Calculated properties

SiH3SiHSiH3 adsorbed on Si-terminated PtSi(011) (axes b < a < c) precovered with 3.8 CH2CHCH2 per nm², 1.58 nm² cell / optB88-vdW//rev-vdW-DF2 (remark: the same calculation in rev-vdW-DF2 missed its lab check on clean surfaces) / formation energy (against SiH4(g) and H2(g)) -0.79 eV / change in adsorption energy from the clean surface (positive if weaker) 0.39 eV
O vacancy near the amorphous Al2O3/β-Ga2O3(-201) interface, 3.7 Å into the amorphous Al2O3 from interface 1, at a site bonded to 3 Al, Fermi level at the VBM of β-Ga2O3, against O2 molecules / HISS (remark: one site in one model; a lower structure may be missing; not checked against measurements) / formation energy (charge +2) -2.86 eV
Rh(CH2CHCHCH2)Cp adsorbed on Rh(100) / rev-vdW-DF2 (remark: this method missed its lab check; an adsorbate's ring lies on the surface, and has nearly left its metal) / formation energy (against Rh(CH2CHCHCH2)Cp(g)) -3.98 eV / formation energy (against Rh(s), CH4(g) and H2(g)) 6.92 eV
carbon at an interstitial site near the interface of nitrided SiO2 with the polar basal faces of 4H-SiC, 0.6 Å into the amorphous SiO2 from interface 2, the C face, (000-1), of 4H-SiC against nitrided SiO2, bonded to 1 C + 3 Si at charge +2, bonded to 1 C + 2 Si at charge -4, Fermi level at the VBM of 4H-SiC, against graphite / r²SCAN (remark: one site in one model; includes a wider rearrangement of the stack; the defect moves or rebonds away from this site; not checked against measurements) / formation energy (charge -1) 4.85 eV
HCO on (0001)-oriented ruthenium with a preadsorbed MeCp density of 1.9 × 10¹⁴ cm⁻², 1.59 nm² cell / optB88-vdW//rev-vdW-DF2 (remark: the same calculation in rev-vdW-DF2 missed its lab check on clean surfaces; an adsorbed state may be short-lived) / formation energy (against CH4(g), H2O(g) and H2(g)) 0.98 eV
single O2 molecule in an interstitial position in amorphous 1:1 In-Zn oxide, mean over sites beside voids, Fermi level at the conduction band minimum, against O2 gas / r²SCAN (remark: a learned potential made the glass; not checked against measurements, and a related check on crystals missed; without dispersion) / formation energy (charge 0) 0.86 eV
a-In-Sn-Zn-O (In:Sn:Zn = 1:1:1) containing an H_i defect, mean over sites, Fermi level at the conduction band minimum, against ½H2 / HISS (remark: a learned potential made the glass; not checked against measurements) / formation energy (charge +1) -0.67 eV / formation energy (charge -1, counting only the hydride at -1) 1.01 eV
adsorbed Ir(cyclo[CCH2CH2CHCHCH2CH2CH])(EtCp) on the Ir(100) slab / rev-vdW-DF2 (remark: this method missed its lab check; an adsorbate's ring lies on the surface, and has nearly left its metal) / formation energy (against Ir(s), CH4(g) and H2(g)) 10.73 eV
CH2C(C)CH2 adsorbed on Al/Cu-terminated η2-CuAl(001) (axes b < c < a) / rev-vdW-DF2 (remark: this method missed its lab check) / formation energy (against CH4(g) and H2(g)) 4.24 eV
cyclo[CH(SiI)CHCHCHCH]* on Si/Ti-terminated Ti5Si3(0001) / RPBE//rev-vdW-DF2 (remark: the same calculation in rev-vdW-DF2 missed its lab check; the program warned about an electronic state; some starts fell apart, so it may be short-lived) / formation energy (against HI(g), SiH4(g), CH4(g) and H2(g)) 5.25 eV
CHCHCHC adsorbate on Ni2Al3(10-11), Al-terminated / r²SCAN+rVV10//rev-vdW-DF2 (remark: the same calculation in rev-vdW-DF2 missed its lab check) / formation energy (against CH4(g) and H2(g)) 4.24 eV
CHCHCCHC adsorbate on NiAl(100), Al-terminated / optB88-vdW//rev-vdW-DF2 (remark: the same calculation in rev-vdW-DF2 missed its lab check) / formation energy (against CH4(g) and H2(g)) 4.96 eV